Computed values

Q: What does RPBE on r2SCAN geometries give for one impact of a neutral 35 eV Ar atom on reconstructed clean β-Si$_3$N$_4$(0001) (normal incidence, aimed at a point 0.1 Å from the middle of the widest gap between the top atoms, trajectory passing 0.24 Å from N 1.7 Å below the top and 1.54 Å from Si 1.9 Å below the top, slab at 0 K, at peak force on the projectile) (remark: not checked against measurements; one trajectory, not a mean)?
A: The relative potential energy (reference: substrate at rest, projectile far from the surface) is 12.97 eV.